First-principles data

[BLYP] FePdNi (010) (space group #44), t_film = 5.3 Å: electronic DOS in a window of about ±0.2 eV centered on the Fermi energy = 1.160 states/eV per atom, near-EF spin polarization = -71.71 %, maximum atom-resolved spin moment = 3.145 μ_B
[DFT (LDA)] fcc In (311), t_film = 10.1 Å (remark: doubtful): electronic DOS in a window of about ±0.2 eV centered on the Fermi energy = 0.558 states/eV per atom
[DFT (LDA)] TiSnSe4 (space group #10): electronic DOS in a window of about ±0.2 eV centered on the Fermi energy = 0.307 states/eV per atom
[DFT-PBE] Sr2CuO3 (100) (space group #71), t_film = 3.6 Å: electronic DOS in a window of about ±0.2 eV centered on the Fermi energy = 0.393 states/eV per atom
[DFT-PBE] Au2InSn (space group Pmn21): electronic DOS in a window of about ±0.2 eV centered on the Fermi energy = 0.370 states/eV per atom
[DFT (LDA)] Co (space group Fm-3m), (111) surface, 16.2 Å film: electronic DOS in a window of about ±0.2 eV centered on the Fermi energy = 1.097 states/eV per atom, near-EF spin polarization = -70.16 %, maximum atom-resolved spin moment = 1.718 μ_B
[WC] Ag, (001) surface slab, approx. thickness 8 Å, Pt instead of the outermost Ag (remark: doubtful): electronic DOS in a window of about ±0.2 eV centered on the Fermi energy = 0.894 states/eV per atom
[DFT-PBEsol] W3Mo2 (space group C2/m), (001) surface, 10.0 Å film: electronic DOS in a window of about ±0.2 eV centered on the Fermi energy = 0.658 states/eV per atom
[DFT (LDA)] orthorhombic NiGe (100), t_film = 7.9 Å: electronic DOS in a window of about ±0.2 eV centered on the Fermi energy = 0.529 states/eV per atom
[PW91] Y2Al3As2, (001) surface slab, thickness: approx. 14 Å, indexing: ordered cell, substitution: Bi for outermost As: electronic DOS in a window of about ±0.2 eV centered on the Fermi energy = 0.350 states/eV per atom
[DFT-PBEsol] TaWN2 (11-20) (space group #187), t_film = 8.7 Å: electronic DOS in a window of about ±0.2 eV centered on the Fermi energy = 0.353 states/eV per atom
[DFT-PBE] CoFe, (001) surface slab, ~8 Å thick ({110} of the parent cubic lattice): electronic DOS in a window of about ±0.2 eV centered on the Fermi energy = 0.809 states/eV per atom, near-EF spin polarization = -60.48 %, maximum atom-resolved spin moment = 2.822 μ_B
[DFT (LDA)] CaNiPI (space group #160), ultrathin sheet, 3-layer slab: electronic DOS in a window of about ±0.2 eV centered on the Fermi energy = 0.837 states/eV per atom, maximum atom-resolved spin moment = 0.000 μ_B
[DFT-PBEsol] Ta3GeSi5 (001) (space group #5), t_film = 13.2 Å: electronic DOS in a window of about ±0.2 eV centered on the Fermi energy = 0.642 states/eV per atom
[PBE+D3(BJ)] TiSSe (space group #156), ultrathin sheet, 1 monolayer: electronic DOS in a window of about ±0.2 eV centered on the Fermi energy = 0.260 states/eV per atom
[DFT-r2SCAN] ZrPtGe2 (100) (space group #31), t_film = 4.1 Å: electronic DOS in a window of about ±0.2 eV centered on the Fermi energy = 0.447 states/eV per atom